First-principles data

[RPBE ΔSCF on r2SCAN+rVV10 geometries] bare, unpassivated (110) NiAl, C atom (in CH3Zn; bonded to 3 H and Zn) of reacted ZnMe2 (split into CH3Zn (on Al and Ni) and CH3 (on Al and Ni)), adsorbate coverage of 1.08 per nm² (remark: its lab check passed, but had no case like this; other products may be lower; the hole is probably overscreened in this small cell): binding energy of the C 1s photoemission line (zero at the Fermi level, calibrated using one measured line) = 283.30 eV
[r2SCAN ΔSCF on r2SCAN+rVV10 geometries] bare Si(100), with buckled dimers (p(2×2)), C atom (in C4H10N; bonded to 2 H, N and C; one of 2 alike) of reacted SiH3(NEt2) (split into SiH3 (on Si) and C4H10N (on Si)), coverage 0.85 per nm² (remark: its lab check passed, but had no case like this; other products may be lower): C 1s BE (vs. E_vac of the adsorbate-free surface, one-point calibration to experiment) = 290.56 eV
[r2SCAN ΔSCF on r2SCAN+rVV10 geometries] gaseous 2-butyne, C atom (bonded to 2 C; one of 2 alike), isolated molecule: C 1s XPS binding energy on the vacuum scale with single-line experimental calibration = 290.09 eV, shift in C 1s core ionisation energy relative to carbon attached to 4 H in CH4 gas = -0.75 eV, initial-state component of the C 1s binding energy shift with respect to C coordinated by 4 H atoms in gaseous CH4 = 0.18 eV, screening term in ΔEB(C 1s) relative to C bound to 4 H in CH4(g) = -0.93 eV
[r2SCAN ΔSCF on r2SCAN+rVV10 geometries] adsorbate-free Al (111) facet, C atom (bonded to H and 2 C; one of 3 alike) of intact adsorbed pyridine, adsorbate coverage of 0.91 per nm² (remark: its lab check passed, but had no case like this; a charge-transfer final state, so the main line may lie higher): binding energy of the C 1s photoemission line (zero at the Fermi level, calibrated using one measured line) = 285.11 eV